Calculations on an O atom (bonded to 2 In and 2 Zn; 3.33 Å from the defect) at interstitial H (charge +1; as a hydroxyl; nearest metals Zn at 2.4 Å, In at 2.6 Å, In at 2.8 Å, In at 2.8 Å and In at 3.4 Å) in amorphous ternary oxide containing indium and zinc in a mole ratio of 2 to 1 with HSE06 on r2SCAN geometries (remark: such values missed their lab check; a learned potential made the glass; includes a lasting rearrangement of the glass) yield a ¹⁷O C_Q of 2.10 MHz.